When MnP4 (monoclinic 8-layer (8L), C2/c) is measured, the band gap is 0.28 eV (single crystal, thermal gap, twice the resistivity activation energy, resistivity vs temperature).
Task: estimate the DFT-HSE06 result for MnP4 in Cc.
Answer: computed least direct gap 1.75 eV

Q: What does HSE06 with spin-orbit coupling where it matters, averaged at 300 K, over all directions give for Ag3GeP7 in P21/m?
A: The mean hole mass in HSE06 is 0.59 mₑ.

Task: estimate the r2SCAN+rVV10 result for CaGe2B2O8 in P-1.
Answer: formation energy -2.39 eV/atom

Task: estimate the DFT-r2SCAN result for RuNb2B2 in P4/mnc.
Answer: volume 11.8 Å³/atom

Q: What does DD-r2SCANH with spin-orbit coupling give for Zn5SeS4 in I-4m2?
A: The computed band gap is 3.56 eV.

As measured, FeSi2 (β, Cmce) has a formation enthalpy of -81.2 kJ/mol.
Q: What does DFT-r2SCAN give for FeSi2 in Fm-3m?
A: The formation energy is -0.08 eV/atom.

Task: estimate the r2SCAN+rVV10, against HSE06's band edges result for B(C) in C18F16 in P-1.
Answer: defect's deepest level, from the nearer band edge 1.71 eV, defect's donor level, below the conduction-band bottom 2.99 eV and dopant acceptor level above the valence-band top 1.83 eV

Q: What does DFT-r2SCAN give for the (100) surface of Ag16Zn8ZrSi7Se32 in I-4 (remark: perhaps lowered by a distortion)?
A: The surface energy is 0.82 J/m2.

Task: estimate the DFT-r2SCAN result for Al4RuMn3(010) surface in Pmma.
Answer: surface energy 1.66 J/m2

Q: What does DFT-r2SCAN give for Pd3S2(10-14) surface in R32?
A: The work function is 5.37 eV.

Task: estimate the DFT-HSE06 result for SbAsTe3 in C2/m.
Answer: computed least direct gap 0.64 eV and computed band gap with spin-orbit coupling 0.35 eV

Q: What does the study of a defect (r2SCAN, against HSE06's band edges) give for B(C) in beta-CuSCN in P63mc?
A: The dopant's formation energy in mid-gap is 2.03 eV.